[Cu(C3H3O4)(H2O)2] dissolved in water, distorted T-shaped, singlet, ligand bound by 1 carboxyl O, protonated at carboxyl O; ligand, in any protonation state: malonate by B3LYP-D4/C-PCM with no outer waters => oxygen–hydrogen bond length for the most positive hydrogen 0.971 Å, zero-point energy 299.9 kJ/mol, coordination number of the Cu center 3
bare monoclinic HfO2(-111), F atom (bonded to Mo, and to Hf of the surface; one of 3 alike) of intact adsorbed MoF6, coverage 0.76 per nm² by r²SCAN on r²SCAN+rVV10 geometries (remark: at best metastable, as a reacted form is lower) => net Bader charge of the fluorine atom in the ground state -0.67 e, Bader atomic charge q(F) in the core-hole final state, hole charge counted 0.00 e, change in adsorbate Bader electron population from the ground state to the core-hole state (overestimates electron transfer) 0.26, spread of initial-state F 1s binding-energy shifts over like sites (maximum minus minimum) 0.19 eV